A Si atom (in SiH3; bonded to 3 H, and to Si of the surface) of reacted SiH2 (turned into SiH3 (with H from the slab, on Si)) on hydrogen-passivated Si(111) surface with one H per outermost Si atom (adsorbate coverage of 0.87 per nm²) was studied in PBEsol ΔSCF on r2SCAN+rVV10 geometries (remark: its lab check passed, but had no case like this; other products may be lower), where its Si 2p3/2 core ionization energy (relative to the vacuum level of the surface with no adsorbate, calibrated using one experimental peak) equals 104.82 eV and its Si 2p3/2 binding energy shift relative to the substrate peak equals 0.70 eV.

Within HSE06 ΔSCF on r2SCAN+rVV10 geometries, a surface Si atom (bonded to 3 N, and to F of the adsorbate; 0.2 Å below the adsorbate-free surface's top heavy atom; Si-N 1.72 to 1.78 Å, Si-adsorbate F 1.56 Å) beside reacted SF6 (split into F2S (on N) and 4 × F (on Si)) on pristine (0001) facet of β-phase Si3N4 (adsorbate coverage of 0.67 per nm²) (remark: its lab check passed, but had no case like this; the surface is metastable, as it has a lower form; other products may be lower) is found to have a Si 2p3/2 core ionization energy (relative to the vacuum level of the surface with no adsorbate, calibrated using one experimental peak) of 108.15 eV and a Si 2p3/2 binding energy shift relative to the substrate peak of 1.34 eV.